DFT results

Crystal, Space group, Functional, Result
Y4Bi2N, I4/mmm, r2SCAN+rVV10, Y 4d partial density of states at the Fermi level per eV per Y atom 1.09; Bi 6s partial density of states at the Fermi level per eV per Bi atom 0.012; Bi 6p partial density of states at the Fermi level per eV per Bi atom 0.11; N 2p partial density of states at the Fermi level per eV per N atom 0.087
Zr2Co2Ga, Immm, DFT (r2SCAN), magnetic moment 0.31 μ_B/atom
FeCo5Ga6, Immm, DFT (r2SCAN), "resistivity × MFP, worst axis 26.7 ×10⁻¹⁶ Ω m²"
Al2CTe, I-42d, DFT (r2SCAN), density of states effective mass for electrons 0.32 m_0; effective density of states in the conduction band at 300 K 4.6e+18 cm^-3; energy separation to the next conduction band 1.03 eV; valence-band hole effective mass 0.77 m_0; density of states effective mass of holes 2.4 m_0; effective density of states in the valence band at 300 K 9.1e+19 cm^-3